Calculated properties

Crystal, Space group, Method, Result
C10H18MnN2O8, #14, r²SCAN+rVV10 shifted to the HSE06 gap, n(589 nm) at 47° from the a axis 1.53; refractive index n_b at 589 nm 1.71; 589 nm refractive index for polarization 22° off the c-axis 1.71
Mn2CrSe4, P1, r2SCAN, per-atom electron population of the occupied Cr(3d) states 4.8; barycentre of the filled part of the Cr 3d band referenced to the Fermi energy -2.26 eV; per-atom electron population of the occupied Mn(3d) states 5.4; barycentre of the filled part of the Mn 3d band referenced to the Fermi energy -3.48 eV; per-atom electron population of the occupied Se(4p) states 4.6; barycentre of the filled part of the Se 4p band referenced to the Fermi energy -3.28 eV
PaNaRbBr6, #163, r²SCAN+rVV10, mean Bader charge on rubidium atoms 0.86 e; mean Bader charge on sodium atoms 0.88 e; mean Bader charge on protactinium atoms 2.34 e; mean Bader charge on bromine atoms -0.68 e
PtMg3Ba, #221, r2SCAN, shear modulus G 22.1 GPa; E 57.1 GPa; Poisson's ratio ν 0.29; ρ_calc 4.92 g/cc; hydrostatic bulk modulus 45.4 GPa; Ranganathan–Ostoja-Starzewski anisotropy index 1.7
Fe2MgB6, #71, r2SCAN, Mg-site V_zz 1.00 ×10²¹ V/m²; quadrupole asymmetry parameter for magnesium 0.72; size of the Mg NMR quadrupolar coupling C_Q 4.79 MHz; highest ν_NQR(Mg) 1.33 MHz; Fe-site V_zz -5.87 ×10²¹ V/m²; quadrupole asymmetry parameter for iron 0.60
Hf2TiB2, Immm, r2SCAN, plasma frequency ω_p 2.95 eV; r.m.s. Fermi speed 3.72 ×10⁵ m/s; resistivity–mean free path product (ρλ) 22.5 ×10⁻¹⁶ Ω m²; plasma frequency along the direction where it is lowest 2.53 eV; largest intraband plasma frequency 3.64 eV; ρλ along the most favorable axis 15.3 ×10⁻¹⁶ Ω m²
GaPdHf, #190, r2SCAN, reflectance at 450 nm 51 %; reflectance at 550 nm 55 %; reflectance at 633 nm 55 %; reflectance at 650 nm 57 %
Ga3In6Ba2, #189, r2SCAN, (ρλ)_max (worst transport axis) 39.4 ×10⁻¹⁶ Ω m²
PaSc2Rb2S6, #12, r²SCAN+rVV10, spin splitting between the valence band edges 2.23 eV; onset of opposite-spin states above the bottom of the conduction band 0.09 eV
In3Ni2Mg4, #12, r2SCAN, B_0 65 GPa
VMoGaC, P-6m2, r2SCAN, formation enthalpy -0.37 eV atom⁻¹
Ti2CrTe4, #12, r2SCAN, atomic volume 25.3 Å^3/atom
ordered Ba0.5Ca0.5Br2, #13, r²SCAN+rVV10 shifted to the HSE06 gap, static index of refraction (electronic only) 1.79; ε_∞ 3.20; index of refraction at 589 nm 1.82; long-wavelength birefringence 0.018; 589 nm birefringence 0.020; Abbe's number 34
Eu2TiF8, C2/m, r2SCAN, mean Bader charge on europium atoms 1.99 e; mean Bader charge on titanium atoms 2.27 e; mean Bader charge on fluorine atoms -0.78 e
SnRuHf, #62, r2SCAN, (ρλ)_max (worst transport axis) 119 ×10⁻¹⁶ Ω m²
Rh2YLaGe4, #71, r2SCAN, reflectance at 450 nm 45 %; reflectance at 550 nm 45 %; reflectance at 633 nm 44 %; reflectance at 650 nm 45 %